Q: What does MACE-MPA-0 (machine-learned potential) give for Zr3Pt2PdAlIn2 (space group Amm2)?
A: The heat of formation is -0.83 eV atom⁻¹.

Task: estimate the PET-MAD-S 1.6+D3(BJ) (machine-learned potential) result for Cu₂Al₂TeSeS₂ (space group P1, no. 1).
Answer: heat of formation -0.76 eV atom⁻¹